With RPBE//rev-vdW-DF2, we obtain for the reaction Al(N(CH3)2)(Cp)* → Al(N(CH3)2)* + (Cp)* on Al-terminated Al3Ti(110) (remark: this method puts whole depositions too far uphill) a reaction energy (each species adsorbed separately) of 0.70 eV.
Calculations on the band of the N-H stretch of NH bonded to three Ga (one mode per cell) at the reacting site after the step H2O(g) → OH* + H* (at two bonded surface atoms (bare Ga and bare N)) on clean GaN(10-10) (cell area 1.3 nm²) with rev-vdW-DF2 (remark: the product may have lower forms) yield a harmonic wavenumber of 3322 cm-1.
Calculations on the reaction RuO4 → RuO3* + O* at a full inhibitor layer of HCOOH (bound by HCOOH → CHO2* + ½ H2; 7.6 per nm²) on clean (0001) surface of ruthenium (1.57 nm² supercell) with optB88-vdW//r2SCAN+rVV10 (remark: not checked against measurements; other bonds change too) yield a reaction energy (from the separated reactants to the adsorbed products) of -0.64 eV.
With HSE06+D3(BJ)//r2SCAN+rVV10, we obtain for a cluster of 2 cobalt atoms on the (101) face of α-cristobalite SiO₂ bearing 4.9 silicon-bound CH₃ groups per square nanometer (most favorable adsorption geometry found, cluster unreacted with the surface) (remark: the same calculation in r2SCAN+rVV10 missed its lab check; rests on an intact structure that is metastable against reacting with the surface) a binding energy per atom against free atoms (positive if bound) of 1.03 eV.
With HSE06 on r2SCAN geometries, we obtain for a recoil event initiated on the oxygen sublattice of Si₂N₂O (sinoite structure, c < b < a, PKA bonded to 2 Si, 200-atom supercell, 0 K, recoil along [-0.25 0.08 -1], 75° from the direction to a bonded neighbor, impact parameter 0.5 Å with the Si atom 4.8 Å ahead, single trajectory, PKA energy 10.9 eV) (remark: not checked against measurements) an energy stored in the relaxed damage of 7.23 eV.
Calculations on a recoil event initiated on the nitrogen sublattice of Si₃N₄ (182-atom β-Si₃N₄ supercell at 0 K, primary knock-on atom not on a threefold axis, with 3 Si nearest neighbours, launched along [-0.28 -0.4 0.68 1], 27° from head-on with one of them, on a line missing the N atom 2.8 Å ahead by 0.5 Å) with r2SCAN molecular dynamics yield a farthest excursion of the struck atom (after a recoil of 11.9 eV) of 1.06 Å, a farthest excursion of the struck atom (after a recoil of 17.2 eV) of 1.61 Å, a farthest excursion of the struck atom (after a recoil of 20.6 eV) of 2.63 Å, a farthest excursion of the struck atom (after a recoil of 24.8 eV) of 3.53 Å, a farthest excursion of the struck atom (after a recoil of 27.1 eV) of 4.94 Å and a farthest excursion of the struck atom (after a recoil of 29.7 eV) of 6.33 Å.
With a collision-limit estimate on ωB97M-V//PBE0-D3(BJ), we obtain for the gas-phase reaction [GaCl2(OtBu)]2 → 2 GaCl2(OtBu) (remark: not checked against measurements) a log10 of an upper bound on the high-pressure rate constant in s⁻¹ (200 °C) of -6.6, a log10 of an upper bound on the high-pressure rate constant in s⁻¹ (300 °C) of -1.8 and a log10 of an upper bound on the high-pressure rate constant in s⁻¹ (400 °C) of 1.6.
With ωB97M-V//ωB97X-D3(BJ), we obtain for the gas-phase electron-impact dissociative ionization RuO₃F₂ + e⁻ → F⁺ + RuO₃F + 2e⁻ (remark: not checked against measurements; the double hybrid and the other functionals disagree; spin-contaminated) a thermochemical threshold energy at 0 K of 19.07 eV.
With TASK, we obtain for C15 Al₂Lu (remark: not checked against measurements) a product ρλ of resistivity and mean free path (constant mean free path) of 14.3 ×10⁻¹⁶ Ω m².
Calculations on the reaction OH* + BuSH → SBu* + H2O (BuSH = butanethiol) on Si0.5Ge0.5(100), with OH on each dimer's Si and H on its Ge, on alternate sides of the row (1.22 nm² supercell) with optB88-vdW//r2SCAN+rVV10 (remark: not checked against measurements; one random arrangement of the alloy) yield a reaction energy (from the separated reactants to the adsorbed products) of -0.59 eV, a reaction energy (from the separated reactants to the separated products) of -0.10 eV, a reaction energy (from the separated reactants to the separated products, with the surface annealed) of -0.22 eV and a desorption energy of the gaseous product of 0.49 eV.
With B2GP-PLYP-D3(BJ)//ωB97X-D3(BJ), we obtain for gaseous ZnEt(iPr) (name: ethyl(isopropyl)zinc) (remark: not checked against measurements; more diffuse functions might bind the anion more; the ion is at best metastable) an adiabatic electron affinity of -0.42 eV and an anion vertical detachment energy of 0.11 eV.
Calculations on an O atom (bonded to 2 In and 2 Zn; 3.19 Å from the defect) at an O vacancy holding one H (charge -1; as H on metal; the missing O was bonded to 2 In and 2 Zn; nearest metals In at 1.7 Å, Zn at 1.9 Å, Zn at 2.0 Å, Zn at 2.6 Å and Zn at 3.3 Å) in amorphous multicomponent oxide with In, Ga and Zn cations in a mole ratio of 1:1:2 with HSE06 on r2SCAN geometries (remark: such values missed their lab check; a learned potential made the glass; it may ionize in a larger cell; metals trap two of the electrons, and in HSE06 such forms are almost never as stable as charge +1; includes a lasting rearrangement of the glass) yield a quadrupole coupling C_Q of ¹⁷O of -2.16 MHz.